First-principles data

Formula & Method & Remark & Log10 of the forward rate constant in s⁻¹ (200 °C, per site at unit coverages) & Log10 of the forward rate constant in s⁻¹ (300 °C, per site at unit coverages) & Log10 of the forward rate constant in s⁻¹ (400 °C, per site at unit coverages) & Log10 of the backward rate constant in s⁻¹ (300 °C, per site at unit coverages) \\
\hline
reaction Al(N(CH3)2)* + H* → Al* + HN(CH3)2* on Al-terminated θ-CuAl2(001) & harmonic transition-state theory on rev-vdW-DF2 & this method missed its lab check on barriers; the saddle is only one stage's, and another may be higher; DFT didn't follow the whole path & 0.6 & 3.0 & 4.7 & 3.0 \\